Calculated properties

| Crystal | Space group | Theory | Mg–Pt nearest-neighbor distance [Å] | Mg–Zn nearest-neighbor distance [Å] |
|---|---|---|---|---|
| Zn<sub>2</sub>PtMg<sub>8</sub> | C2/m | DFT-r2SCAN | 2.67 | 2.76 |